PET-OMat-S (machine-learned potential) predicts that Ag2CdSnSe2Te2 (space group Aem2, no. 39) has an energy of formation of -0.23 eV/atom.